Calculated properties

1. Cu$_2$CaSi$_2$ (I4/mmm, #139): GGA-PBEsol intrinsic resistivity at 300 K 8 micro-ohm cm
2. Au (Fm-3m), +2% biaxial strain in the (001) plane: r²SCAN intrinsic resistivity at 300 K 3 micro-ohm cm; vs expt.: unstrained Au (Fm-3m): resistivity = 2.35 μΩ cm (DC)
3. CuAl (R$\bar{3}$m, #166), on the lattice of PtCu: GGA-PBEsol intrinsic resistivity at 300 K 6 micro-ohm cm; vs expt.: unstrained CuAl (body-centered orthorhombic): resistivity = 11.4 μΩ cm
4. NbV$_2$HfN$_4$ (P$\bar{6}$m2, #187): GGA-PBEsol (remark: doubtful) intrinsic resistivity at 300 K 27 micro-ohm cm